hybrid DFT (HSE06) predicts that the Cu<sub>i</sub> defect in Ge<sub>4</sub>Se<sub>3</sub>S (P-1, no. 2) (ordered structure, atoms exchanged with the bulk elements) (remark: a lower state may be missing; not checked against measurements) has a formation energy with Fermi level in mid gap of 0.61 eV, a most stable charge with Fermi level in mid gap of 1 e and a formation energy with Fermi level at valence band top (charge +1) of -0.12 eV. PBEsol on HSE06 geometries predicts that the H<sub>i</sub> defect in cubic yttrium oxide (charge 0, spin 1/2, about C3 symmetry, nucleus: Y with 6 O at 2.27 to 2.29 Å, 4.38 Å from the atom with the most spin, mean of 3 alike) (remark: this charge is never the stable one; the isotropic part lacks core polarization) has an isotropic ⁸⁹Y hyperfine coupling a of -3.95 MHz and an axial ⁸⁹Y hyperfine coupling b (A∥ = a + 2b) of -0.56 MHz. transition-state theory on rev-vdW-DF2//r2SCAN+rVV10 predicts that tetrakis(dimethylamido)molybdenum adsorbed on clean Cu(111) surface (surface cell area 0.88 nm², p = 10 Pa) (remark: this method missed its lab check on desorption; crowded by its periodic images) has a log10 of the equilibrium fractional coverage by the intact molecule, ignoring reactions (250 °C) of -6.7. r2SCAN with HSE06 band edges predicts that the Pd<sub>Al</sub> defect in aluminum arsenide (AlAs) (remark: less sure for a partly filled d or f shell) has a transition level above valence band (+1/0) of 0.62 eV, a transition level below conduction band (+1/0) of 1.47 eV, a transition level above valence band (0/-1) of 0.94 eV and a transition level below conduction band (0/-1) of 1.15 eV. r2SCAN+rVV10 gives a 5-layer stack of WS2 in AbA BcB CbC BcB CaC stacking (stacking written from the bottom layer up, anion sites capitalized) (remark: not checked against measurements) a valence band maximum relative to the vacuum above (at Γ) of -5.383 eV, a share of the valence band maximum on layer 1 from the bottom of 4 %, a share of the valence band maximum on layer 2 from the bottom of 22 %, a share of the valence band maximum on layer 3 from the bottom of 36 %, a share of the valence band maximum on layer 4 from the bottom of 29 % and a share of the valence band maximum on layer 5 from the bottom of 9 %. r2SCAN-D4//ωB97X-D3(BJ) gives the gas-phase dissociative ionization e⁻ + GaMe2Cl → GaMe2⁺ + Cl + 2 e⁻ (remark: not checked against measurements) a thermochemical threshold energy at 0 K of 10.69 eV. DFT (r2SCAN) predicts that an O atom (bonded to 2 In and 1 Zn; 3.92 Å from the defect) at an O vacancy holding two H (charge +2; as one H on metal and a hydroxyl; the missing O was bonded to 2 In and 1 Ga; nearest metals Ga at 1.7 Å, In at 2.0 Å, In at 2.4 Å, Ga at 3.3 Å and Zn at 3.8 Å) in low-density a-InGaZnO<sub>4</sub> (ρ = 4.75 g/cm³) (remark: such values missed their lab check; a learned potential made the glass) has a quadrupole coupling C_Q of ¹⁷O of 4.38 MHz and a field-gradient asymmetry η of 0.51. rev-vdW-DF2 gives SiCl<sub>2</sub>F<sub>2</sub>_ad → SiClF<sub>2</sub>_ad + Cl_ad on TiSi<sub>2</sub>(021) (C49 phase, Si termination, axes b > c > a) (remark: this method missed its lab check; the saddle is mainly another motion than the bond's breaking) an activation barrier from the adsorbed reactant of 0.50 eV and an energy of the transition state relative to the gas-phase reactant of 0.21 eV. PBEsol + transition-state theory with r2SCAN vibrations gives the Al<sub>i</sub> defect in niobium trialuminide (Al<sub>3</sub>Nb) (I4/mmm, no. 139) (TiAl3 prototype, Pearson symbol tI8) (remark: the same calculation in r2SCAN missed its lab check on diffusion in compounds) a log10 of the defect's own diffusion coefficient in cm²/s at 300 °C (in the basal plane) of -11.5. RPBE ΔSCF on r2SCAN+rVV10 geometries predicts that a C atom (bonded to 4 C) of intact adsorbed tBuCOOH on Mo(110), with half a layer of O in threefold hollows (2×1) (coverage 0.89 per nm²) (remark: not checked against measurements; the hole is probably overscreened in this small cell) has a core-level C 1s binding-energy shift (relative to C bonded to 4 C in gaseous tBuCOOH, after adding the adsorbate-free surface's work function) of -0.43 eV. DFT (r2SCAN) gives the P<sub>In</sub> defect in indium phosphide (InP) (defect charge of 0) a Bader charge of P (one atom 0.7 Å from the defect's centre) of 0.00 e, a Bader charge of P (mean over 3 atoms 2.2 Å from the defect's centre) of -0.57 e, a Bader charge of P (one atom 2.9 Å from the defect's centre) of -0.74 e, a Bader charge of In (mean over 3 atoms 3.7 Å from the defect's centre) of 0.83 e, a Bader charge of In (mean over 2 atoms 4.2 Å from the defect's centre) of 0.82 e and a Bader charge of P (mean over 3 atoms 4.4 Å from the defect's centre) of -0.82 e. r2SCAN-D4//ωB97X-D3(BJ) predicts that the gas-phase DEA reaction MoOBr<sub>3</sub> + e⁻ → MoOBr<sub>2</sub> + Br⁻ (remark: not checked against measurements) has a thermochemical threshold energy at 0 K of -0.31 eV. HISS predicts that a H<sub>i</sub>-Pt<sub>Si</sub> pair in silicon (Si) (net spin moment: 0 μB for charge +1, 1 μB for charge 0) (remark: other motions may carry the capture; one vibration describes it poorly; such barriers missed their lab check, and real ones can be far lower) has a Marcus capture barrier (hole capture at charge 0) of 0.07 eV. DFT (r2SCAN) predicts that an O atom (bonded to 2 In and 1 Ga at 1.84 to 2.24 Å) in amorphous In-Ga oxide (In:Ga = 1:1) (defect-free, quenched sample 1) (remark: such values missed their lab check; a learned potential made the glass) has a quadrupole coupling C_Q of ¹⁷O of 5.64 MHz and a field-gradient asymmetry η of 0.57. r2SCAN+rVV10 gives the etch step CHF3(g) → CHF2 (on 1 O and 1 Zr) + F (on 2 Zr) (CHF3 breaking its C-F bond) on clean (-111)-oriented slab of monoclinic ZrO<sub>2</sub> (1.33 nm² slab cell) a zero-point correction to the adsorption energy before reaction of 0.03 eV and a zero-point correction to the reaction energy (from the separated reactants to the product) of 0.01 eV. PBE0-D3(BJ) predicts that the gas-phase reaction Y(EtCp)3 + H2O → Y(EtCp)2(OH) + EtCpH has a magnitude of the transition state's imaginary frequency of 1026 cm-1, a O-H distance in the transition state (breaking bond) of 1.345 Å, a Y-C distance in the transition state (breaking bond) of 3.659 Å, a C-H distance in the transition state (forming bond) of 1.318 Å and a Y-O distance in the transition state (forming bond) of 2.202 Å. r2SCAN with HSE06 band edges + a polaron self-interaction correction predicts that the Nb<sub>Bi</sub> defect in ferroelectric strontium bismuth tantalate (at the chemical-potential limit giving the lowest formation energy, Δμ(Nb) = -4.82 eV, Δμ(Bi) = 0 eV (elemental references)) (remark: not checked against measurements) has a formation energy with Fermi level at valence band top (charge +1) of -0.24 eV. harmonic transition-state theory on RPBE//rev-vdW-DF2 gives the reaction SiH3OC(CH3)(CHC(CH3)(O))* → SiH2OC(CH3)(CHC(CH3)(O))* + H* on Sc/Si-terminated ScSi(010) (axes c < a < b) (remark: the program warned about an electronic state; it probably has a faster way to split) a log10 of the backward rate constant in s⁻¹ (300 °C, per site at unit coverages) of 7.1. DFT-LDA predicts that wurtzite Al0.75Sc0.25N with Zn on 8.33% of the cation sites and Zr on 8.33% of the cation sites (stress-free, one quasi-random Al28Sc12Zr4Zn4N48 cell, single domain) (remark: not checked against measurements) has a piezoelectric constant e33 of 2.99 C/m², a piezoelectric constant e31 of -0.80 C/m², a piezoelectric constant e15 of -0.30 C/m² and a piezoelectric constant e31,f of a clamped film of -3.07 C/m². HSE06 on r2SCAN geometries gives an O atom (bonded to 4 In at 2.12 to 2.27 Å) in amorphous In-Zn oxide (In:Zn = 2:1) (defect-free, quenched sample 2) (remark: such values missed their lab check; a learned potential made the glass) a quadrupole coupling C_Q of ¹⁷O of 1.65 MHz. HSE06 (partly with r2SCAN force constants) + T-matrix and Boltzmann transport predicts that the Cr<sub>C</sub> defect in carbon (C) (Fd-3m, no. 227) (neutral charge state, spin magnetic moment 2 μ<sub>B</sub>) (remark: the same calculation in r2SCAN missed its lab check; leaves out scattering by the defect's spin or reorientation; rough, as it's largely extrapolated to long waves; from a small supercell, whose images affect the defect strongly) has a lattice thermal conductivity at 300 K (1e21 defects/cm³) of 193 W/(m K). r2SCAN+rVV10 gives the reaction Si-N + HF → Si-F + H-N of one molecule with one Si-N bond in amorphous SiOCN with 11 at.% H (Si<sub>40</sub>O<sub>40</sub>N<sub>18</sub>C<sub>10</sub>H<sub>14</sub> model) (at one 1.72 Å bond picked as typical, with the attacked Si bonded to 2 O and 2 N, and the leaving N to 3 Si at angles of 122° and 127° to the bond, before the molecule comes) (remark: the glass is a bond-switching model) a Bader charge of the attacked Si of 3.18 e and a Bader charge of the leaving N of -2.30 e. r2SCAN+rVV10//rev-vdW-DF2 predicts that the reaction Co(acac)3* + H* → Co(acac)2* + Hacac* on Si-terminated CoSi2(111) (Hacac: acetylacetone (enol), acac: acetylacetonate) (remark: the same calculation in rev-vdW-DF2 missed its lab check; the path may rise further; only an estimate, as no saddle converged) has an activation barrier from the separately adsorbed reactants of 1.11 eV. RPBE predicts that Ti substituting for Ru at the coincidence interface of RuAl(110) with Ti-terminated TiN(111) (one solute atom per 1.64 nm², matched at 13:21 surface cells, rotated by 11.3°, TiN strained by 1.7% and -1.2%) (remark: the same calculation in r2SCAN missed its lab check; an idealized interface, with no sites tried inside the TiN; the conductor would break within itself first) has a Rice-Wang change in the work of separation per solute atom (negative if embrittling) (solute on the RuAl fracture surface) of -0.83 eV.